First-principles data

Formula; System; Method; Remark; Frequency of the a-polarised soft phonon [1/cm]; Soft phonon frequency for polarization along b [1/cm]; Soft-mode frequency ω_s in the c direction [1/cm]; Soft-mode fraction of the ionic dielectric tensor component ε_ion,aa; Fraction of the b-axis ionic permittivity due to the soft mode; Relative contribution of the soft mode to the lattice dielectric constant along c
Ti-site-substituted CaTiO₃ in the perovskite structure (1 Sn per 8 f.u.); stress-free, space group P1, pseudocubic axes a ≤ b ≤ c; r²SCAN+rVV10; "this method missed its lab check; functionals disagree on how polar it is; the cell is polar, so this may be a frozen ferroelectric's response"; 74; 83; 91; 0.38; 0.28; 0.20